Computed values

## Ga2CoLa (space group Cmmm)
DFT (r2SCAN) results
G: 43.6 GPa
elastic modulus: 112 GPa
Poisson ratio: 0.28
mass density: 7.01 g/cm³
K: 83.9 GPa
universal elastic anisotropy (AU): 0.14

## FeMnVSi (space group F-43m)
DFT (r2SCAN) results
G: 174 GPa
elastic modulus: 431 GPa
Poisson ratio: 0.24
mass density: 7.25 g/cm³
K: 279 GPa
universal elastic anisotropy (AU): 0.00

## PtSc6Sb2 (space group P-62m)
DFT (r2SCAN) results
G: 44.3 GPa
elastic modulus: 113 GPa
Poisson ratio: 0.27
mass density: 5.79 g/cm³
K: 82.0 GPa
universal elastic anisotropy (AU): 0.25

## Sc4AsPSe2 (space group P2/m)
DFT (r2SCAN) results
G: 61.2 GPa
elastic modulus: 150 GPa
Poisson ratio: 0.22
mass density: 4.59 g/cm³
K: 90.5 GPa
universal elastic anisotropy (AU): 0.39

## AlCu2Ti3 (space group P4/mmm)
DFT (r2SCAN) results
G: 64.9 GPa
elastic modulus: 167 GPa
Poisson ratio: 0.28
mass density: 5.54 g/cm³
K: 128 GPa
universal elastic anisotropy (AU): 0.91

## SnSr2SeS3 (space group Ama2)
r²SCAN+rVV10 results
G: 16.0 GPa
elastic modulus: 41.5 GPa
Poisson ratio: 0.30
mass density: 4.02 g/cm³
K: 33.0 GPa
universal elastic anisotropy (AU): 0.62

## Ag2CuAlTe4 (space group I-4)
r²SCAN+rVV10 results
G: 4.8 GPa
elastic modulus: 13.9 GPa
Poisson ratio: 0.46
mass density: 5.89 g/cm³
K: 53.2 GPa
universal elastic anisotropy (AU): 12

## NbCuTe2 (space group P21/m)
DFT (r2SCAN) results
G: 40.2 GPa
elastic modulus: 101 GPa
Poisson ratio: 0.26
mass density: 7.53 g/cm³
K: 68.3 GPa
universal elastic anisotropy (AU): 0.40

## SnInCu (space group F-43m)
DFT (r2SCAN) results
G: 27.0 GPa
elastic modulus: 72.1 GPa
Poisson ratio: 0.33
mass density: 7.71 g/cm³
K: 72.6 GPa
universal elastic anisotropy (AU): 0.03

## ScNb3P6O24 (space group R3)
DFT (r2SCAN) results
G: 41.0 GPa
elastic modulus: 102 GPa
Poisson ratio: 0.24
mass density: 3.03 g/cm³
K: 61.2 GPa
universal elastic anisotropy (AU): 1.6

## Al2MgTe4 (space group I-4)
r²SCAN+rVV10 results
G: 17.1 GPa
elastic modulus: 43.6 GPa
Poisson ratio: 0.27
mass density: 4.33 g/cm³
K: 31.7 GPa
universal elastic anisotropy (AU): 1.1

## PdFe3 (space group Fm-3m)
DFT (r2SCAN) results
G: 67.4 GPa
elastic modulus: 180 GPa
Poisson ratio: 0.33
mass density: 8.82 g/cm³
K: 179 GPa
universal elastic anisotropy (AU): 0.84